DFT results

Formula	Symmetry	System	Functional	Calculated band gap [eV]	experiment
Zn2InSbO6	R3	-	HSE06	3.1	-
monoclinic GeS2	#14	-	rev-vdW-DF2	2.0	GeS2 (phase not stated): band gap 3.4 eV
Ni4GeSi3	P21/m	-	revTPSS	0.0	-
monoclinic LaGd3Ta12O36	#8	-	HSE06	4.8	-
orthorhombic CaNiIn4	#63	spin-unpolarized	r2SCAN+rVV10	0.0	-
trigonal SnSb2Te3	#156	-	r2SCAN+rVV10	0.0	-
triclinic Zn12GeSi5O24	#1	-	r2SCANh	4.3	-
ScAgSn2	P4/mmm	-	r2SCAN	0.0	-